Simulation summary

PBEsol gives Ag5Cu3 (space group P4/mmm) (-1.5% uniaxial strain along [110]) a cell volume per atom of 14.6 Å³/atom.